Calculated properties

When the complex formed by N incorporated on the C sublattice and a C-on-Si antisite defect (N_C–C_Si) in 4H-carborundum (4H polytype, charge 0, spin 1/2, on the hexagonal site of C and the quasi-cubic site of Si, about Cs symmetry, nucleus: N with 3 Si at 1.77 Å, part of the defect, 2.76 Å from the atom with the most spin) is calculated with r2SCAN on HSE06 geometries (remark: in a test radical the isotropic part was over 25% off the all-electron value), the isotropic ¹⁴N hfcc is 9.66 MHz and the axial part b of the ¹⁴N hyperfine interaction (A∥ = a_iso + 2b) is 1.13 MHz. We ran binary-encounter-Bethe (BEB) theory on G0W0 levels//ωB97X-D3(BJ) on gaseous Ru(allyl)Cl(CO)2 (name: (allyl)dicarbonylchlororuthenium) (remark: not checked against measurements) and found that its k_iz (Maxwellian, T_e = 2 eV) is 7.5e-16 m³/s, its k_iz (Maxwellian, T_e = 3 eV) is 5.5e-15 m³/s, its k_iz (Maxwellian, T_e = 5 eV) is 3.3e-14 m³/s and its k_iz (Maxwellian, T_e = 10 eV) is 1.6e-13 m³/s. When a 6-atom palladium cluster adsorbed on the α-cristobalite SiO2(101) surface bearing 2.4 trimethylsiloxy and 2.4 OH groups per nm² (without surface reaction) is calculated with r2SCAN+rVV10 (remark: this method missed its lab check; may include a change of the surface itself; an atom lies within the surface; the flat form may be barely stable, or a saddle; the flat form isn't level), the relative energy of the upright or heaped isomer with respect to the flat-lying isomer is -3.93 eV. We ran DFT-PBEsol on the band of the C-C stretch of CH bonded to two C and Cu (mixed with the C-C stretch of CH bonded to two C; the lower in wavenumber of 2 such; one mode per cell) at the reacting site after the step RuCp2 → Ru(C5H5)* + C5H5* on bare Cu(111) surface (cell area 0.9 nm²) (remark: not checked against measurements; the product may have lower forms) and found that its IR band intensity per simulation cell (electric field along the surface normal) is 0.1 km/mol. When Hf0.5Zr0.5O2:Sn (Pca2₁, Sn on 6.25% of cation sites) (ε = -2% (biaxial), (001) film, Hf15Zr15Sn2O64 SQS supercell, uniform P reversal, oxygen moving across the cation planes via a Pbcm structure) is calculated with HSE06 on r2SCAN+rVV10 geometries (remark: not checked against measurements), the activation barrier for ferroelectric switching is 166.2 meV per formula unit. When an O atom (in CH3O3S, which has no bond to the surface; bonded to S; accepting an H bond from N, accepting an H bond from O; one of 3 alike) of reacted MeSO3H (split into CH3O3S (with no bond to the surface) and H (on N)) on a-Si2N2O with 1.7 NH2/nm², 3.4 OH/nm² and 3.4 NH/nm² (0.85 nm⁻² coverage) is calculated with HSE06 ΔSCF on r2SCAN+rVV10 geometries (remark: its lab check passed, but had no case like this; one small patch, and a learned potential made the glass; the surface is metastable, as it has a lower form; other products may be lower), the O 1s core ionization energy (relative to the vacuum level of the surface with no adsorbate, calibrated using one experimental peak) is 536.16 eV and the ΔBE(O 1s) vs. the substrate peak is -0.16 eV. When a free-standing wire, 1.02 nm across and running along [010], of orthorhombic TiSi (titanium monosilicide) in #62 (20-atom Ti10Si10 repeat unit) is calculated with PBEsol on rescaled r2SCAN geometries, the maximum atomic magnetic moment is 0.57 μB, the min. on-site moment μ_min (negative if antiparallel to μ_max) is -0.50 μB and the Σμ_i over all atoms in the 20-atom cell is 0.31 μB. When the oxidative addition of CH3CH2I to Rh(hfac)(CO) in the gas phase, giving Rh(C2H5)(hfac)I(CO) (hfac: hexafluoroacetylacetonate) is calculated with ωB97M-V//ωB97X-D3(BJ) (remark: this method missed its lab check on transition metals' reaction enthalpies), the enthalpy of reaction at 298 K is -154.7 kJ/mol, the Gibbs free energy of the products relative to the reactants at 100 °C and 1 bar is -83.9 kJ/mol, the Gibbs free energy of the products relative to the reactants at 200 °C and 1 bar is -64.1 kJ/mol, the Gibbs free energy of the products relative to the reactants at 300 °C and 1 bar is -44.5 kJ/mol and the Gibbs free energy of the products relative to the reactants at 400 °C and 1 bar is -24.8 kJ/mol. We ran a mean-field microkinetic model on RPBE//rev-vdW-DF2 (worse than guessing on published processes) on the thermal ALD cycle IrF6 / purge / Si2H6 / purge for Ir on Ir(100) (doses: 10 Pa for 2 s then 100 Pa for 10 s, with 5 s purges) (remark: this model missed its lab check; some by-products' volatility is assumed; near this end, etching may be this functional's error) and found that its upper bound of the ALD temperature window, 50–400 °C scan is 275 °C. When an O atom (bonded to C; one of 3 alike) of intact adsorbed dicobalt hexacarbonyl tert-butylacetylene on hydroxylated monoclinic HfO2 (-111) facet with 2.3 terminal OH and 2.3 μ-OH groups per nm² (0.76 nm⁻² coverage) is calculated with r2SCAN on r2SCAN+rVV10 geometries (remark: less sure, as electrons probably drifted into a level that the hole pulls down), the q_Bader(O) with the core hole (hole charge included) is -0.69 e and the increase in the adsorbate's Bader electron population with the core hole (an overestimate of the charge transfer) is 0.12. When an O atom (bonded to 3 In at 2.00 to 2.12 Å) in amorphous ternary oxide containing indium and zinc in a mole ratio of 5 to 1 (melt-quench model no. 5, without defects) is calculated with DFT (r2SCAN) (remark: such values missed their lab check; a learned potential made the glass), the nuclear quadrupole coupling constant C_Q of ¹⁷O is 5.33 MHz and the electric field gradient asymmetry parameter is 0.01. We ran G0W0@ωB97X-D3(BJ)//ωB97X-D3(BJ) on gaseous Sn(tBu)(NMe2) (name: (tert-butyl)(dimethylamido)tin) (remark: not checked against measurements) and found that its electron binding energy of occupied level 2, numbered downward from the highest with degenerate levels taken together is 8.4 eV, its electron binding energy of occupied level 3, numbered downward from the highest with degenerate levels taken together is 10.1 eV, its electron binding energy of occupied level 4, numbered downward from the highest with degenerate levels taken together is 11.6 eV, its electron binding energy of occupied level 5, numbered downward from the highest with degenerate levels taken together is 12.9 eV, its electron binding energy of occupied level 6, numbered downward from the highest with degenerate levels taken together is 13.1 eV and its electron binding energy of occupied level 7, numbered downward from the highest with degenerate levels taken together is 13.6 eV. We ran DFT (r2SCAN) on an O atom (bonded to 1 In and 3 Zn; 2.90 Å from the defect) at an O vacancy (charge +2; the missing O was bonded to 1 In and 3 Zn; nearest metals Zn at 2.1 Å, Zn at 2.1 Å, In at 2.5 Å, Zn at 2.8 Å and In at 3.3 Å) in amorphous ternary oxide containing indium and zinc in a mole ratio of 1 to 3 (remark: not checked against measurements; a learned potential made the glass; without the cell's charged background, about 0.2 eV higher per unit of positive charge; with the core hole its sign may differ) and found that its O 1s binding energy shift in the initial-state approximation, relative to the O mean in the pristine film is 0.21 eV and its initial-state O 1s core-level shift (CLS) from the same atom's binding energy in the pristine structure is 0.05 eV. We ran DFT (r2SCAN) on Ir incorporated on the Ga sublattice (Ir_Ga) in cubic gallium monophosphide (spin state with total moment 1 μB for defect charge +1 and 0 μB for defect charge 0) (remark: the spin is unsure; this method missed its lab check) and found that its trap level E_t − E_v (+1/0) is 0.51 eV and its trap depth E_c − E_t (+1/0) is 1.33 eV. When H interstitial in an amorphous In-Sn mixed oxide (In:Sn = 9:1 by moles of metal) (mean over 9 sites with 3 In around the hydroxyl's O, Fermi level at the conduction band minimum, against ½H2) is calculated with hybrid DFT (HSE06) (remark: a learned potential made the glass; not checked against measurements), the energy of formation for charge state +1 is -1.31 eV. When a Zn atom (bonded to 5 O; to 4 O without the defect; 2.45 Å from the defect) at an O vacancy with one H 4.8 Å away (charge -1; as H on metal; the missing O was bonded to 1 In and 2 Zn; the metals nearest to the vacant site are In at 1.4 Å, Zn at 2.0 Å, Zn at 2.5 Å, Zn at 3.1 Å and Zn at 3.3 Å) in amorphous In-Ga-Zn oxide (In:Ga:Zn = 1:1:2) is calculated with LAK on r2SCAN geometries (remark: such values missed their lab check; a learned potential made the glass; metals trap two of the electrons, and in HSE06 such forms are almost never as stable as charge +1), the zinc-67 quadrupolar coupling C_Q is 32.4 MHz.